DFT (r2SCAN) gives Al₅Co₂Ti in No. 139 a shear modulus of 99.8 GPa. r2SCAN+rVV10 predicts that Ti₃AgTe₆ in No. 162 (remark: the magnetic order is undecided) has a net moment of 0.00 μB per atom. DFT (r2SCAN) gives Zn₂BaAs₂ in No. 164 an energy of formation of -0.80 eV per atom. HSEsol predicts that B2 CsBr has a computed band gap of 5.63 eV. As measured, it has a band gap of 7.3 eV.